DFT results

HCO on (CH$_3$)$_3$CN-precovered Mo(110) (2.9 (CH$_3$)$_3$CN/nm²) (1.75 nm² cell) was studied in rev-vdW-DF2 (remark: this method missed its lab check on clean surfaces; the clean surface's cell may differ in width), where its shift in adsorption energy vs. the clean surface (positive if weaker) equals 0.36 eV.
Within optB88-vdW//rev-vdW-DF2, HCOO adsorbed on Rh(111) precovered with 1.9 (EtCp) per nm² (1.57 nm² cell) (remark: the same calculation in rev-vdW-DF2 missed its lab check on clean surfaces; the clean surface's cell may differ in width) is found to have a shift in adsorption energy vs. the clean surface (positive if weaker) of -0.09 eV.
AlH3(N(CH3)3) adsorbed on Al-terminated γ-TiAl(110) precovered with 6.6 I per nm² (1.37 nm² cell) was studied in RPBE//rev-vdW-DF2 (remark: the same calculation in rev-vdW-DF2 missed its lab check on clean surfaces; the layer rearranges into a higher form than its reference, and a lower one may exist; it may split as it lands; may include a further rebuilding of the surface; it binds differently on the clean surface), where its shift in adsorption energy vs. the clean surface (positive if weaker) equals 1.52 eV.
SiH$_4$ adsorbate on the Si-terminated (111) surface of CoSi$_2$ precovered with 4.0 C₅H₅ per nm² (1.49 nm² cell) was studied in rev-vdW-DF2 (remark: this method missed its lab check on clean surfaces; the layer has a lower arrangement that the search missed; the clean surface's cell may differ in width), where its shift in adsorption energy vs. the clean surface (positive if weaker) equals -0.06 eV.
SiH$_3$SiH$_2$ adsorbed on the Si-terminated (10$\bar{1}$2) face of NbSi$_2$ after preadsorption of 7.8 CH$_3$O species per nm² (1.53 nm² cell) was studied in rev-vdW-DF2 (remark: this method missed its lab check on clean surfaces; the surface itself rearranges; an adsorbed state may be short-lived; the clean surface was searched harder than the layer), where its shift in adsorption energy vs. the clean surface (positive if weaker) equals 2.10 eV.
Within rev-vdW-DF2, atomic H adsorbed on Co/Si-terminated CoSi(100) precovered with 5.1 P per nm² (1.56 nm² cell) (remark: this method missed its lab check on clean surfaces; the clean surface's cell may differ in width) is found to have a shift in adsorption energy vs. the clean surface (positive if weaker) of 0.03 eV.
NH2NH adsorbed on Ru(10-15) precovered with 2.4 Me-amd per nm² (1.69 nm² cell, Me-amd: N,N'-dimethylacetamidinate) was studied in rev-vdW-DF2 (remark: this method missed its lab check on clean surfaces; the clean surface was searched harder than the layer; the clean surface's cell may differ in width), where its shift in adsorption energy vs. the clean surface (positive if weaker) equals 0.77 eV.
SiH$_3$ adsorbed on Ni/Si-terminated NiSi(111) precovered with 1.3 iPr-amd per nm² (1.54 nm² cell, iPr-amd: N,N'-diisopropylacetamidinate) was studied in RPBE//rev-vdW-DF2 (remark: the same calculation in rev-vdW-DF2 missed its lab check on clean surfaces; the clean surface's cell may differ in width), where its shift in adsorption energy vs. the clean surface (positive if weaker) equals 0.32 eV.
HCOO on EtCp-precovered Ir(111) (1.9 EtCp/nm²) (1.61 nm² cell) was studied in optB88-vdW//rev-vdW-DF2 (remark: the same calculation in rev-vdW-DF2 missed its lab check on clean surfaces; the clean surface's cell may differ in width), where its shift in adsorption energy vs. the clean surface (positive if weaker) equals 0.04 eV.
H$_2$ on Al/Ir-terminated IrAl(110) in the presence of preadsorbed hydrogen (11.7 × 10¹⁴ atoms/cm²) (1.02 nm² cell) was studied in r2SCAN+rVV10//rev-vdW-DF2 (remark: the same calculation in rev-vdW-DF2 missed its lab check on clean surfaces; it may split as it lands), where its shift in adsorption energy vs. the clean surface (positive if weaker) equals -0.01 eV.
Within rev-vdW-DF2, Ni(acac)2 adsorbed on Al/Ni-terminated NiAl(110) precovered with 4.9 C2H5 per nm² (1.64 nm² cell, acac: acetylacetonate) (remark: this method missed its lab check on clean surfaces; it binds differently on the clean surface) is found to have a shift in adsorption energy vs. the clean surface (positive if weaker) of 1.02 eV.
Within optB88-vdW//rev-vdW-DF2, SiH$_3$N(CH$_3$)$_2$ adsorbed on Si-terminated IrSi(011) (axes b < a < c) precovered with 5.1 F per nm² (1.57 nm² cell) (remark: the same calculation in rev-vdW-DF2 missed its lab check on clean surfaces; it may split as it lands; a pose with a barely broken bond is lower; an adsorbed state may be short-lived) is found to have a shift in adsorption energy vs. the clean surface (positive if weaker) of 0.24 eV.